Calculated properties

Task: estimate the r²SCAN result for NbFe$_6$Al$_6$ (Immm).
Answer: states at the Fermi level 0.59 per eV per atom